- cubic barium zirconate, started as P4mm: MACE-MPA-0 (machine-learned potential) formation energy -3.38 eV/atom [experiment: formation enthalpy = -1779.5 kJ/mol (298 K)]
- CoFe (R$\bar{3}$m), started as CuPt type: EAM (force field) energy relative to the R-3m structure -7.18 meV/atom
- HfSi7C8 (P3m1): HSE06@PBE computed smallest direct gap 1.774 eV
- w-aluminum nitride: rSCAN shear modulus (Hill average) 134.8 GPa, Young's modulus (Hill average) 334.2 GPa, elastic constant C11 415.0 GPa, elastic constant C12 140.9 GPa, elastic constant C13 106.9 GPa [experiment: shear modulus = 131 GPa, Young's modulus = 300 GPa (ceramic, 95% purity, zero open porosity), C11 = 410 GPa (wurtzite, 300 K), C12 = 148.5 GPa (single crystal, ultrasonic pulse-echo), C13 = 100 GPa]
- Hf$_2$ZrS$_6$, 2D form, +0.75% biaxial strain in its plane: DFT (PBE) electron affinity 5.14 eV
- Sc$_7$AlN$_8$ (C2/m): DFT (PBE) density 4.229 g/cm³, mean distance to the nearest neighbour 2.205 Å, lattice constant a 10.46 Å, lattice constant b 3.158 Å, lattice constant c 10.95 Å, β of the conventional cell 99.87 °
- Sc$_3$Ga$_2$AlN$_6$ (Cm): LAK computed smallest direct gap 3.531 eV
- LiAlSn2O6 (P4/mmm): DFT (r2SCAN) volume 12.4 Å³/atom
- VGe$_2$Sb (R3m), -0.8% biaxial strain in the (0001) plane: PET-OMAD-S (machine-learned potential) volume 19.0 Å³/atom
- VSi$_5$C$_6$ (P$\bar{4}$m2), +0.75% uniaxial strain along [001]: DFT (PBEsol) lattice constant a 3.089 Å, lattice constant c 13.32 Å, density 3.441 g/cm³, mean distance to the nearest neighbour 1.895 Å, shortest distance from C to its first shell of neighbours 1.887 Å, longest distance from C to its first shell of neighbours 1.940 Å
- AlB5As6 (Amm2): MACE-MPA-0 (machine-learned potential) (remark: doubtful: it includes the strain energy of another functional's geometry) formation energy 0.48 eV/atom
- AlB$_4$N$_5$ (R3m), +2% biaxial strain in the (10-10) plane, other dimensions held: DFT (PBEsol) mean distance to the nearest neighbour 1.592 Å, shortest distance from N to its first shell of neighbours 1.550 Å, longest distance from N to its first shell of neighbours 1.655 Å
- In2NP (P3m1): PET-OMAD-S (machine-learned potential) volume 20.2 Å³/atom
- zinc oxide, 2D form, +1.5% biaxial strain in its plane: DFT (PBEsol) mean distance to the nearest neighbour 2.019 Å, height between the outermost atoms 0.000 Å, shortest distance from O to its first shell of neighbours 2.019 Å, longest distance from O to its first shell of neighbours 2.019 Å
- InGaSeTe (Cm), -1.5% biaxial strain in the (100) plane: DFT (PBEsol) density of states within about 0.4 eV of the Fermi level 0.402 states/eV per atom, energy relative to the unstrained cell 3.989 meV/atom, mean in-plane stress, positive in tension -1.654 GPa
- PbSi$_5$N$_8$ (R$\bar{3}$m): MACE-MPA-0+D3(BJ) (machine-learned potential) bulk modulus 247 GPa